- ordered Ge$_{0.25}$Si$_{0.75}$ in P-4m2, no. 115: r²SCAN bulk modulus K 91 GPa
- Au$_{2}$Rh$_{3}$Th in P-3m1, no. 164: r²SCAN magnetic moment 0.00 Bohr magnetons per atom
- Ba$_{2}$HO$_{2}$Rh in Immm, no. 71: r²SCAN average volume per atom 16.8 Å^3/atom
- LaMnO$_{6}$Ti$_{2}$ in Pmc2$_{1}$, no. 26: r²SCAN magnetic moment 0.00 Bohr magnetons per atom
- C$_{5}$NbZr$_{4}$ in I4/mmm, no. 139, H$_{\mathrm{i}}$: r²SCAN binding energy of a single interstitial H atom -0.83 eV, relaxation volume of one H interstitial 2.8 Å³, net cell magnetic moment change ΔM for one added H atom 0.00 Bohr magnetons
- Cl$_{3}$RbSr in Pnma, no. 62, (100) surface plane: r²SCAN specific surface energy 0.29 J/m^2
- Bi$_{2}$Pd$_{2}$Sr in P4/nmm, no. 129, (112) surface plane: r²SCAN work function φ 3.84 eV
- HoPd2Si in Pnma, No. 62: r²SCAN average volume per atom 17.3 Å^3/atom
- MoOsB4 in Pnma: r²SCAN crystal density 9.94 g/cm3, cohesive energy (E$_{coh}$) 6.79 eV atom⁻¹, N(E$_{F}$) 0.256 per eV per atom
- AsCs$_{2}$P$_{2}$ in Fmmm, no. 69: QSGW with the vertex E$_{g}$ (QSGW with vertex corrections) 1.83 eV, lowest direct QP bandgap (QSGW incl. vertex correction) 2.01 eV
- FeGa$_{3}$Mn$_{2}$ in P4/mmm, no. 123: r²SCAN ΔE$_{f}$ -0.17 eV atom⁻¹
- O$_{6}$SiTeZn in P4$_{2}$nm, no. 102, (111) surface plane: r²SCAN (remark: may be polar) specific surface energy 1.12 J/m^2